wurtzite GaN alloyed with Mg and Si at 8.33% and 8.33% of the cation sites, respectively (no applied stress, one SQS realization with cell contents Ga₄₀Mg₄Si₄N₄₈) was studied in LDA (remark: not checked against measurements), where its ε_⊥(0) relative to c at fixed strain equals 9.78 and its static dielectric constant along c at fixed strain equals 10.81.
Within LDA, wurtzite AlN alloyed with Be and Sn at 16.7% and 16.7% of the cation sites, respectively (no applied stress, one SQS realization with cell contents Al₃₂Be₈Sn₈N₄₈) is found to have an ε_⊥(0) relative to c at fixed strain of 9.70 and a static dielectric constant along c at fixed strain of 11.39.
Within r2SCAN+rVV10, wurtzite GaN with La on 8.33% of the cation sites ((0001) film at +2% biaxial strain, one quasi-random Ga44La4N48 cell) (remark: not checked against measurements) is found to have an ε_⊥(0) relative to c at fixed strain of 11.83 and a static dielectric constant along c at fixed strain of 12.69.
wurtzite Al₀.₇₅Sc₀.₂₅N alloyed with Lu at 2.08% of the cation sites (no applied stress, one SQS realization with cell contents Al₃₅Sc₁₂LuN₄₈) was studied in r²SCAN, where its ε_⊥(0) relative to c at fixed strain equals 9.18 and its static dielectric constant along c at fixed strain equals 12.12.
Within LDA, wurtzite Al₀.₇₅Sc₀.₂₅N alloyed with Y at 16.7% of the cation sites ((0001) film, in-plane biaxial strain -2%, a single quasi-random Al₂₈Sc₁₂Y₈N₄₈ configuration) (remark: not checked against measurements) is found to have an ε_⊥(0) relative to c at fixed strain of 10.59 and a static dielectric constant along c at fixed strain of 13.77.
Within r2SCAN+rVV10, wurtzite GaN alloyed with Mg and Hf at 8.33% and 8.33% of the cation sites, respectively ((0001) film, in-plane biaxial strain 0%, a single quasi-random Ga₄₀Mg₄Hf₄N₄₈ configuration) (remark: not checked against measurements) is found to have an ε_⊥(0) relative to c at fixed strain of 9.87 and a static dielectric constant along c at fixed strain of 11.88.
AlN (wurtzite), Y content 8.33% of all cation sites, Y in alternate (0001) layers only (no external stress, supercell composition Al₄₄Y₄N₄₈) was studied in HSE06, where its ε_⊥(0) relative to c at fixed strain equals 8.43 and its static dielectric constant along c at fixed strain equals 9.91.
wurtzite Ga0.75Sc0.25N with Y on 12.5% of the cation sites (stress-free, one quasi-random Ga30Sc12Y6N48 cell) was studied in PBEsol (remark: not checked against measurements), where its ε_⊥(0) relative to c at fixed strain equals 11.76 and its static dielectric constant along c at fixed strain equals 16.03.